Calculated properties

Compound & Symmetry & Functional & Bader partial charge averaged over Nb sites [e] & Bader partial charge averaged over Se sites [e] \\
\hline
Nb$_5$Se$_8$ & P6$_3$/mmc, #194 & r²SCAN & 1.40 & -0.87 \\